Simulation summary

crystal; space group; system; functional; remark; result
Mo3VSe8; Pmm2; -; r2SCAN+D3(BJ); -; "unit cell dimension a 3.304 angstrom; lattice parameter b 12.82 angstrom; length of lattice vector c 5.735 angstrom"
beta′-TiCu4; -; -; HSE06 hybrid DFT; -; calculated VBM–CBM gap 0.00 eV
ordered SnS0.5Se1.5; #2; -; PET-OMat-S+D3(BJ) (machine-learned potential); -; mean atomic volume 25.0 Å^3/atom
ordered Rb0.5K1.5SnI6; #1; -; rSCAN; doubtful: it includes the strain energy of another functional's geometry; enthalpy of mixing ΔH_mix from the P21/c end members K2SnI6 and Rb2SnI6 1.116 meV atom⁻¹
SnGeTe2; -; Sb substituting for Te (5-fold site) in a sheet, 1 in 18; r2SCAN meta-GGA; -; "unit cell dimension a 4.274 angstrom; lattice parameter b 4.685 angstrom; thickness between the outermost atoms 3.217 angstrom; average distance from the dopant site to its 5 nearest neighbors 3.009 angstrom; relative change in area per atom -2.184 %"
GeSb2Se2Te2 (10-11) surface; #166; d_slab = 10.6 Å; r2SCAN meta-GGA; -; "mean nearest-neighbour (NN) spacing 2.711 angstrom; slab thickness between the outermost nuclei 11.40 angstrom; shortest interatomic distance d_min 2.498 angstrom"
CaPd2NiGa4; R-3m; -; DFT (PBEsol); -; mean atomic volume 16.7 Å^3/atom
HfSn3S2Se6; #6; As incorporated on the S sublattice (next to 1 Hf and 2 Sn), 1 of 4 replaced; rVV10; doubtful: it relaxed to a cell whose proportions differ from the given one's by over 8%; calculated occupied-unoccupied gap 0.000 eV
cubic niobium monocarbide; -; In incorporated on the Nb sublattice, 1 of 16 replaced; DFT (PBEsol); -; substitution energy 5.48 eV
ScRhAu2; #119; Pd incorporated on the Au sublattice (site 2 of 2), 1 of 16 replaced; rev-vdW-DF2; doubtful: it includes the strain energy of another functional's geometry; substitution energy 0.04 eV
InGa7P2As6; Cmm2; -; r2SCAN meta-GGA; -; "unit cell dimension a 8.011 angstrom; lattice parameter b 8.012 angstrom; length of lattice vector c 11.34 angstrom"
IrNi2Sb6 (10-10) surface; #162; d_slab = 11.5 Å; DFT (PBEsol); -; E_vac − EF 4.57 eV